Computed values

formula & space group & case & theory & remark & result \\
\hline
Zn$_6$S$_5$Se & Pmm2 & - & r²SCAN & - & lowest optical phonon at the zone centre (negative if imaginary) 55.25 cm⁻¹; mean lattice thermal conductivity at 300 K 20.74 W/(m K); mean lattice thermal conductivity at 300 K with a single isotope of each element 21.95 W/(m K) \\
scandium carbide (Sc$_2$C) & P$\bar{3}$m1 & - & HSE06+D3(BJ) & without LO-TO splitting & top optical phonon 503 cm-1 \\
CsRbLi2I4 & Imm2 & +2% biaxial strain in the (100) plane & rSCAN & - & volume 42.9 Å³/atom \\
magnesium gadolinium platinum germanide (MgGdPtGe$_2$) & I$\bar{4}$m2 & - & PBEsol+SOC & - & net moment 1.38 μB/atom \\